Calculated properties

1. alpha-magnesium hydride (001) surface (P42/mnm), 15.0 Å film: HSE06@PBE conduction band minimum below the vacuum level 1.7 eV